Computed values

Task: estimate the ωB97X-D3(BJ) result for the protonolysis reaction Sn(OH)$_{3}$Cl(g) + H$_{2}$O(g) → Sn(OH)$_{4}$(g) + HCl(g).
Answer: Δ‡S at 298 K and 1 bar (singlet PES, referenced to separated reactants) -167.9 J/(mol K) and change in zero-point energy on going from the free reactants to the singlet transition state -1.3 kJ/mol

Task: estimate the ωB97X-D3(BJ) result for the gas-phase ligand exchange SiH(N(CH3)2)3 + Al(CH3)3 → SiH(CH3)(N(CH3)2)2 + Al(N(CH3)2)(CH3)2.
Answer: Δ‡S at 298 K and 1 bar (singlet PES, referenced to separated reactants) -210.4 J/(mol K) and change in zero-point energy on going from the free reactants to the singlet transition state 14.1 kJ/mol

Task: estimate the ωB97X-D3(BJ) result for the gas-phase reaction Ru(C2H5)Cp(CO)2 + Si(NH2)(OSiH3)3 → Ru(NH2)Cp(CO)2 + Si(OSiH3)3(CH2CH3) (second reactant: a molecular model of an amino group on oxide; surface modeled: silicon oxynitride).
Answer: Δ‡S at 298 K and 1 bar (singlet PES, referenced to separated reactants) -252.2 J/(mol K) and change in zero-point energy on going from the free reactants to the singlet transition state 3.2 kJ/mol

Task: estimate the ωB97X-D3(BJ) result for the gas-phase protolysis MoHCp(CO)3 + N2H4 → Mo(NH2NH)Cp(CO)3 + H2.
Answer: Δ‡S at 298 K and 1 bar (singlet PES, referenced to separated reactants) -156.5 J/(mol K) and change in zero-point energy on going from the free reactants to the singlet transition state -13.2 kJ/mol

Q: What does ωB97X-D3(BJ) give for the gas-phase protolysis SnCl2 + PH3 → Sn(PH2)Cl + HCl?
A: The Δ‡S at 298 K and 1 bar (singlet PES, referenced to separated reactants) is -143.1 J/(mol K) and the change in zero-point energy on going from the free reactants to the singlet transition state is -3.5 kJ/mol.

Task: estimate the ωB97X-D3(BJ) result for the protonolysis reaction TaBr$_{3}$Cl$_{2}$(g) + HCl(g) → TaBr$_{2}$Cl$_{3}$(g) + HBr(g).
Answer: Δ‡S at 298 K and 1 bar (singlet PES, referenced to separated reactants) -142.8 J/(mol K) and change in zero-point energy on going from the free reactants to the singlet transition state -3.3 kJ/mol

Q: What does ωB97X-D3(BJ) give for the gas-phase protolysis Mo((CH3)3CN)2Cl2 + HCOOH → Mo((CH3)3CN)2(HCOO)Cl + HCl?
A: The Δ‡S at 298 K and 1 bar (singlet PES, referenced to separated reactants) is -179.1 J/(mol K) and the change in zero-point energy on going from the free reactants to the singlet transition state is -6.7 kJ/mol.

Task: estimate the ωB97X-D3(BJ) result for the gas-phase insertion reaction of SiHCl with AlF$_{3}$ giving Al(SiHClF)F$_{2}$.
Answer: Δ‡S at 298 K and 1 bar (singlet PES, referenced to separated reactants) -149.0 J/(mol K) and change in zero-point energy on going from the free reactants to the singlet transition state 5.8 kJ/mol

Q: What does ωB97X-D3(BJ) give for the protonolysis reaction SiH$_{3}$F(g) + H$_{2}$(g) → SiH$_{4}$(g) + HF(g)?
A: The Δ‡S at 298 K and 1 bar (singlet PES, referenced to separated reactants) is -103.0 J/(mol K) and the change in zero-point energy on going from the free reactants to the singlet transition state is 10.3 kJ/mol.

Q: What does ωB97X-D3(BJ) give for the gas-phase ligand exchange MoF5 + BCl3 → MoClF4 + BCl2F?
A: The ΔS‡(298 K, 1 bar) relative to separated reactants on the doublet surface is -176.4 J/(mol K) and the ZPE contribution to ΔH‡ relative to the separated reactants on the doublet surface is 2.6 kJ/mol.

Q: What does ωB97X-D3(BJ) give for the gas-phase abstraction Cu(CH3NC(CH3)NCH3) + CH$_{3}$ → Cu(CH$_{3}$NC(CH$_{2}$)NCH$_{3}$) + CH$_{4}$ (Me-amd: N,N'-dimethylacetamidinate)?
A: The ΔS‡(298 K, 1 bar) relative to separated reactants on the doublet surface is -133.8 J/(mol K) and the ZPE contribution to ΔH‡ relative to the separated reactants on the doublet surface is -2.4 kJ/mol.

Q: What does ωB97X-D3(BJ) give for Sn(CH$_{3}$)$_{4}$ + SiH$_{3}$N(CH$_{3}$)$_{2}$ → Sn(N(CH$_{3}$)$_{2}$)(CH$_{3}$)$_{3}$ + SiH$_{3}$CH$_{3}$ (ligand exchange, gas phase)?
A: The Δ‡S at 298 K and 1 bar (singlet PES, referenced to separated reactants) is -204.7 J/(mol K) and the change in zero-point energy on going from the free reactants to the singlet transition state is 9.8 kJ/mol.